{"formula": "YAlSi", "sg": "Cmcm", "xc": "GGA-PBEsol", "line resistivity at 8 nm linewidth and 300 K (square cross-section) [μΩ-cm]": 26.4}
{"formula": "ZnIn2Ga2As4Te", "sg": "P1", "case": "start: r²SCAN, carriers: electrons", "xc": "G0W0@r2SCAN", "G₀W₀ conduction-band effective mass in the light-mass direction [m0]": 0.06, "G₀W₀ conduction-band effective mass in the heavy-mass direction [m0]": 0.07, "assured conduction-band density of states effective mass in the G0W0 approximation [m0]": 0.06, "G0W0 Fermi surface complexity factor for electrons": 0.9, "assured n-type complexity factor calculated with G0W0": 0.9}
{"formula": "ZnFeOF3", "sg": "P21/m", "xc": "r2SCAN+U", "net magnetization [Bohr magnetons per atom]": 0.00}
{"formula": "LaHg3P3", "sg": "P63/mmc", "xc": "HSE", "computed energy gap [eV]": 0.00}
{"formula": "HgGe2Si20P6H6", "sg": "R-3", "xc": "HSE", "computed energy gap [eV]": 2.15}
{"formula": "Ba2Pd", "sg": "I41/amd", "case": "(102) surface", "xc": "r²SCAN", "surface energy per unit area [J m⁻²]": 0.43}
{"formula": "tin(II) fluoroborate", "sg": "I-4", "xc": "HSE06+D3", "formation enthalpy [eV atom⁻¹]": -2.82}
{"formula": "Fe3Pt", "sg": "Fm-3m", "case": "(331) face", "xc": "r²SCAN", "workfunction [eV]": 4.42}
{"formula": "Zr5Te3I", "sg": "Cm", "xc": "r²SCAN", "RMS Fermi velocity vF,rms [10⁵ m/s]": 3.64, "ωp,a [eV]": 2.07, "intraband plasma frequency for b-axis polarisation [eV]": 2.67, "ωp (E ∥ c) [eV]": 2.07}
{"formula": "rhombohedral sodium metaniobate", "sg": "R3c", "xc": "PBEsol, for one domain at 0 K", "absolute c-axis piezoelectric strain coefficient d33 [pC/N]": 16.0}
{"formula": "NaAlSi6O(CN2)4N6", "sg": "P21", "xc": "PBE0", "net magnetization [Bohr magnetons per atom]": 0.00}
{"formula": "ZnV4O11", "sg": "C2/m", "xc": "r²SCAN", "formation enthalpy [eV atom⁻¹]": -2.38}
{"formula": "Ti2InC MAX phase", "case": "spin-orbit: if heavy", "xc": "r²SCAN", "smallest principal value of the phonon-limited resistivity tensor at room temperature [μΩ-cm]": 8.74, "resistivity anisotropy ρ_max/ρ_min": 4.82, "electrical resistivity due to phonon scattering at 77 K in the Ziman approximation, using r2SCAN with any correction for spin-orbit interaction [μΩ-cm]": 1.05, "d ln ρe-ph/dT at room temperature (r2SCAN, SOC-corrected where applicable) [% per K]": 0.430, "r2SCAN Drude scattering time τ of electrons at room temperature, including any SOC correction [fs]": 31.4, "plasma frequency (r2SCAN, with any SOC correction) [eV]": 3.62}
{"formula": "wurtzite InN", "sg": "P63mc", "xc": "Meep, on r2SCAN with the gap of HSE06", "polarization extinction ratio (PER) of the wire grid at 365 nm [dB]": 6.0, "TM transmittance of the wire-grid polarizer at 365 nm [%]": 83}
{"formula": "Rb4Cd4Zn4Sn3As12", "sg": "C2/c", "case": "temperature: 300", "xc": "Boltzmann equation in PET-MAD, on a structure that the potential relaxed and DFT didn't", "orientationally averaged κph at room temperature from the BTE with MLIP force constants [W m-1 K-1]": 0.77, "κL along the highest-κL direction (BTE, MLIP, 300 K) [W m-1 K-1]": 0.85, "smallest eigenvalue of κ_lat (ML potential, phonon BTE, T = 300 K) [W m-1 K-1]": 0.71, "κL anisotropy (max/min) at room temperature from the phonon BTE with an ML potential": 1.19, "average lattice thermal conductivity without isotope scattering at room temperature from the Boltzmann transport equation with a machine-learned interatomic potential [W m-1 K-1]": 0.77, "phonon ⟨Γ/ω⟩ at room temperature (MLIP, BTE) [%]": 2.74}
{"formula": "Pr2CuSn4", "sg": "Pnma", "xc": "GGA-PBEsol", "average volume per atom [Å³/atom]": 24.9}